ordered K0.25Rb0.75LiTe (I4mm, No. 107), -1.5% (001) biaxial strain / r2SCAN / average electron effective mass: 0.26 m_0
CuCo2Zn2O5 (Amm2, No. 38) / PET-OMat-S (machine-learned potential) / volume per atom: 10.8 A^3/atom
Pb4GeSe4Te (R3m, No. 160) / LAK (remark: doubtful: it includes the strain energy of another functional's geometry) / formation energy per atom: -0.45 eV atom⁻¹
Li4NCl (R-3m), +3% biaxial strain in the (10-10) plane / WC / strain-induced change in total energy: 5.784 meV atom⁻¹ / avg. in-plane stress (+ = tension): 2.481 GPa
FeGe2F6 (P-1, No. 2), -1% (001) biaxial strain / vdW-DF-C09 / net magnetization: 0.44 Bohr magnetons per atom
NiMg2SrF8 (P2/m, No. 10), ++− spin pattern / mTASK / net magnetization: 0.06 Bohr magnetons per atom
NaBrF2 (R-3m, No. 166), under 10 GPa / GLLB-SC (remark: doubtful: the differences between the cells may be largely numerical noise or rounding) / average electron effective mass: 1.26 m_0
anticotunnite lithia / AM05 / average electron effective mass: 0.77 m_0